DFT results

With r2SCANh, we obtain for O6 Sc3 Y1 [Ia3̄] a magnetization M of 0.00 Bohr magnetons per atom.
Calculations on Cu6 La2 Sr1 [P6/mmm] with r2SCAN yield a magnetization M of 0.00 Bohr magnetons per atom.
With r2SCAN+rVV10, we obtain for Pb1 Te4 Y2 [C2/m] a magnetization M of 0.00 Bohr magnetons per atom.
With r2SCAN, we obtain for La1 O1 Sn1 [P4/nmm] a magnetization M of 0.00 Bohr magnetons per atom.
With r2SCAN, we obtain for Co4 Fe5 Ge1 [C2/m] a magnetization M of 2.06 Bohr magnetons per atom.
Calculations on Cu1 Ni3 [I4/mmm] with r2SCAN yield a magnetization M of 0.48 Bohr magnetons per atom.
Calculations on Mg1 Rh2 Y6 [Immm] with r2SCAN yield a magnetization M of 0.00 Bohr magnetons per atom.
With r2SCAN, we obtain for Co1 Ni3 Si8 [Pm3̄m] a magnetization M of 0.00 Bohr magnetons per atom.
With r2SCAN, we obtain for Ca1 Nb2 O6 [P2₁/c] a magnetization M of 0.00 Bohr magnetons per atom.
With HSE06, we obtain for O8 Sc1 Se2 V1 [P2₁/c] a magnetization M of 0.00 Bohr magnetons per atom.
With r2SCAN+U+rVV10, we obtain for Al1 Li1 O4 Ti1 [Imma] a magnetization M of 0.00 Bohr magnetons per atom.
Calculations on GaSnBi [I4mm] with r2SCAN yield a magnetization M of 0.00 Bohr magnetons per atom.